DFT results

InTe in I4/mcm, Sr substituting for In (4-fold site), 1 in 16 by HSE (remark: doubtful: it includes the strain energy of another functional's geometry) => energy of substitution -1.77 eV
Nb2Fe in I4/mcm, Mn_Fe defect, 1 of 8 replaced by r²SCAN => energy of substitution 0.24 eV
Cu2Ti3CrS8 in R-3m, Sb substituting for S (next to 1 Cu and 3 Ti), 1 in 16 by DFT-LDA (remark: not the ground state; doubtful: it includes the strain energy of another functional's geometry) => energy of substitution 3.00 eV
In4Ga2P3Sb3 in P1, Al_In defect (site 2 of 2), 1 of 8 replaced by r²SCAN => energy of substitution -0.27 eV
Cd2ZnSSe2 in Cmc21, Mg_Zn defect, 1 of 6 replaced by GGA-PBEsol => energy of substitution -1.14 eV
CaScAuSe3 in P21/m, Ag_Ca defect, 1 of 4 replaced by r2SCAN+SOC => energy of substitution 4.09 eV
In5P2As3 in C2, N substituting for P, 1 in 6 by PET-MAD-S 1.6 (machine-learned potential) => energy of substitution 1.26 eV
BeCdSe2 in Pmn21, Au substituting for Be, 1 in 8 by HSE (remark: doubtful: it includes the strain energy of another functional's geometry) => energy of substitution 2.83 eV
LaIrPdAs2 in P4/nmm, Zr substituting for La, 1 in 8 by BEEF-vdW => energy of substitution 2.45 eV
Bi2STeCl2 in P3m1, O_Cl defect (site 1 of 2), 1 of 8 replaced by HSE06+D3(BJ) (remark: doubtful: it includes the strain energy of another functional's geometry) => energy of substitution 1.39 eV
Sc5Pt4Zn in P4/mmm, Co_Pt defect (next to 5 Pt, 8 Sc and 1 Zn), 1 of 16 replaced by MACE-MPA-0 (machine-learned potential) => energy of substitution 1.74 eV
2H-gold, Zn_Au defect, 1 of 36 replaced by optB86b-vdW (remark: doubtful: it includes the strain energy of another functional's geometry) => energy of substitution -0.63 eV
Al2S2ClBr in Cm, N_S defect (site 2 of 2), 1 of 12 replaced by DFT-LDA (remark: doubtful: it includes the strain energy of another functional's geometry) => energy of substitution 1.97 eV
Nb2MoCo in Fm-3m, Zr substituting for Nb, 1 in 16 by r²SCAN => energy of substitution -0.08 eV
Sn3PtS3Se5 in P3m1, Bi_Sn defect (site 2 of 3), 1 of 9 replaced by rVV10 => energy of substitution 0.56 eV
Y2Pd5Cu5 in Pmmm, Pt_Pd defect (next to 4 Cu, 5 Pd and 3 Y), 1 of 10 replaced by GGA-PBEsol => energy of substitution -0.28 eV